Simulation summary

Within RPBE, the (211) surface of MgCuZn (Imma) (remark: on (211), next to Cu and Zn) is found to have a RPBE dissociative adsorption energy of H2 (adjacent fragments) of -0.02 eV.